Fe₂Rh₃Ir₃ in Pmmm, #47 by r²SCAN → states at the Fermi level 0.85 per eV per atom
Rb₂TeCl₄F₂ in C2/m, #12 by r2SCAN+rVV10 → electron mass (along b) 0.43 m_e, electron mass (at 2° from a) 2.9 m_e
SmGa2 in P6/mmm by r²SCAN → nearest neighbours (Ga–Ga) 2.43 Å, nearest neighbours (Sm–Ga) 3.23 Å
Ba₂AlSnTe₅ in Cmc2₁, #36, 119Sn Mössbauer effect by r2SCAN+rVV10 → isomer shift against CaSnO3 or SnO2 (Sn) 2.83 mm/s, quadrupole splitting (Sn) 0.38 mm/s, field gradient Vzz (Sn) -4.60 ×10²¹ V/m², field gradient's asymmetry (Sn) 0.21
YbPtAl in Pnma, #62 by r²SCAN → interband ε2 (3 eV) 11, interband ε2 (5 eV) 6.3
FeRu₂Al₃ in P4/mmm, #123 by r²SCAN → colour CIELAB (L*) 76, colour CIELAB (a*) -1, colour CIELAB (b*) 4, colour CIELAB (C*) 4
LiUAsN in P4/nmm, #129 by r²SCAN → net magnetic moment 0.2 μB per atom
MgZn₂O₃ in Cc, #9 by r²SCAN → elastic constant (C11) 219 GPa, elastic constant (C12) 110 GPa, elastic constant (C13) 92.6 GPa, elastic constant (C22) 220 GPa, elastic constant (C23) 92.5 GPa, elastic constant (C33) 239 GPa
W₅NiIr₆ in Immm, #71 by r²SCAN → mean interband ε2 from 800 to 2500 nm 66
Ta₆NiAu in Pm3̄, #200 by r²SCAN → states at the Fermi level 1.42 per eV per atom
Na2Ni(SeO4)2·2H2O in P-1 by r2SCAN+U → bulk modulus 50 GPa
Sc5Al2As in I4/mcm by r²SCAN → formation energy -0.6 eV per atom